crystal; space group; case; functional; remark; calculated band gap [eV]
CsRbPdIBr₅; Imm2; -; HSE06@PBE; -; 1.09
KAgB₂H₈; P3m1; -; r2SCANh; -; 4.23
Y₂ScAlO₆; P-6m2; at 6 GPa; DFT-HSE06; -; 4.95
NaAuSe; P4/nmm; -; B3LYP; doubtful: the run may have ended in a false, metastable or unconverged electronic or spin state; 0.00
YAlB₂N₄; P3m1; -; r2SCAN+rVV10; -; 0.00
Mg2Pb3Se5; I4/mmm; +0.8% uniaxial strain along [100]; HSE03; -; 0.96
ordered NiP₀.₅As₀.₅; P-6m2; +2% biaxial strain in the (0001) plane; DFT-PBEsol; -; 0.00
cubic rubidium zinc fluoride; -; +2% biaxial strain in the (110) plane, other dimensions held; GW (G0W0 from LDA); -; 7.36
PbVCO; P3m1; +2.25% shear strain between [1-100] and [0001]; DFT-PBEsol; -; 0.00
Sc₃GaO₆; R-3; -; DFT-PBEsol; -; 4.00
HfTiN₂O; Cm; +2.25% shear strain between [100] and [010]; DFT-PBEsol; doubtful: the cells may differ in a second way, such as a distortion that only some of them made, so their differences needn't come from the stated change; 1.56
SnBiSbSe₄; R3m; +2% uniaxial strain along [0001]; revTPSS; -; 0.00
Zr3TiSe8; Pmm2; -; PBE+D3(BJ); -; 0.21
CdI₂ (cadmium iodide); -; ultrathin sheet; DFT-r2SCAN; -; 2.93
Ag₃CuCo₂Sn₂; Amm2; -3% uniaxial strain along [100]; DFT-PBEsol; -; 0.00
ordered Cd₀.₅Zn₀.₅Te; P3m1; at 6 GPa; HSE06@PBE; -; 1.93